First-principles data

| Formula | Space group | Case | Theory | Result |
|---|---|---|---|---|
| ordered CsMg0.5Hg0.5F3 | Fm-3m, #225 | - | r2SCAN+rVV10 | cell volume per atom 16.3 A^3/atom |
| Ga2SeS2 | Imm2, #44 | gap: HSE06, wavelength: 589, thickness: 500 | an independent-particle absorption spectrum (r2SCAN+rVV10, shifted to HSE06's gap) | calculated absorption onset relative to the band gap 0.54 eV; RI at 589 nm 2.62; birefringence Δn at 589 nm 0.089 |
| clinopyroxene NaMnGe2O6 | - | element: Na | r2SCAN | energy above the convex hull with all sodium removed 123 meV per atom |
| TaBe4C3 | R-3m, #166 | - | r2SCAN | E_form -0.37 eV atom⁻¹ |
| LiSi2N3 | Cmc2_1, #36 | - | r2SCAN | net magnetic moment μ 0.00 μ_B/atom |
| pentascandium octachloride | C2/m, #12 | - | r2SCAN | cell volume per atom 24.6 A^3/atom |
| RbBe2Cl5 | P31m, #157 | - | PBE | cell volume per atom 25.9 A^3/atom |
| Sc2CBr2 | P-3m1, #164 | - | r2SCAN+D4 | E_form -1.53 eV atom⁻¹ |